Computed values

At the r²SCAN ΔSCF on r²SCAN+rVV10 geometries level, a surface Hf atom (bonded to 6 O, and to O of the adsorbate; 1.6 Å below the adsorbate-free surface's top heavy atom) beside the adsorbed product of the step O-AlMeCl* + H2O → O-AlCl(OH)* + CH4 (earlier: AlMe2Cl monomer binds at O-H and loses Me as CH4) on hydroxylated (-111) surface of monoclinic HfO2 with 2.3 terminal and 2.3 bridging OH groups per nm² (adsorbed at an areal density of 0.76/nm²) (remark: its lab check passed, but had no case like this; the product may have lower forms; less sure for a transition metal in a compound) shows a ΔBE(Hf 4f7/2) vs. the substrate peak of 0.23 eV, a Hf 4f7/2 initial-state shift vs. the substrate line of 0.10 eV and a final-state contribution to the Hf 4f7/2 core-level shift relative to the substrate peak of 0.13 eV.